Computed values

We ran r²SCAN on interstitial Au in ZrSiO4 [I41/amd] (remark: the guest may have taken a host atom's site) and found that its shortest Au–Si bond length, q = -1 is 2.29 angstrom.
When a surface Ru atom (bonded to O and 9 Ru, and to 2 C of the adsorbate; 1.1 Å below the adsorbate-free surface's top heavy atom) beside intact adsorbed C2H2 on O(2×2)/Ru(0001) surface with hcp-site O at 1/4 ML coverage (at a coverage of 0.99/nm²) is calculated with RPBE ΔSCF on r2SCAN+rVV10 geometries, the binding energy of the Ru 3d5/2 photoemission line (zero at the Fermi level, calibrated using one measured line) is 280.29 eV and the ruthenium 3d5/2 core-electron binding energy shift (ΔCEBE) from the same level in the substrate is 0.30 eV.